Q: What does r2SCAN+rVV10 give for Cs3Rb4NaCl8 [R-3m]?
A: The volume is 36 Å³/atom.